free-standing (001) slab of polar orthorhombic (Pca21) HfO2 with 6 cation layers, polar axis c, at -3% biaxial strain, bare, faces named by its polarization as cut / one-shot HSE06 on r²SCAN+rVV10 orbitals and geometries (remark: not checked against measurements; the film left that phase as it relaxed, and what it became depends on the search) / surface excess energy per unit area, averaged over both sides and referenced to the equally strained crystal: 1.215 J m-2 / ΔE vs. unstrained bulk m-phase (P21/c): 487.4 meV per cation
a free-standing (001) film of 6 cation layers cut from polar orthorhombic (Pca21) Hf0.5Zr0.5O2, polar axis c, Hf and Zr in alternate planes, with 1 HF taken up on each face per 26 Å² cell, faces named by its polarization as cut / one-shot HSE06 on r²SCAN+rVV10 orbitals and geometries (remark: not checked against measurements; the film left that phase as it relaxed, and what it became depends on the search) / surface excess energy per unit area relative to the parent crystal and gaseous HF at 0 K, averaged over both sides: -0.009 J m-2 / energy measured from the monoclinic (P21/c) bulk and a reservoir of free HF at 0 K: 64.3 meV per cation
(0001) slab in vacuum with 6 cation layers cleaved from bulk wurtzite GaN (space group P6_3mc), 2×2 cell, with 4 × (Cl⁻ added on the positive face and H⁺ added on the negative face) per 35 Å² cell / r²SCAN+rVV10 (remark: not checked against measurements; the relaxation didn't fully converge; unsure, as the film's gap is nearly or fully closed in r2SCAN+rVV10; includes the effect of the field from its faces' net charge) / surface excess energy per unit area relative to the parent crystal and gaseous HCl at 0 K, averaged over both sides: 0.206 J m-2 / relative energy (bulk P63mc wurtzite plus free HCl at 0 K set to zero): 37.7 meV per cation / ΔE per surface charge pair added by HCl uptake, vs. the bare slab (negative if favorable): -3.618 eV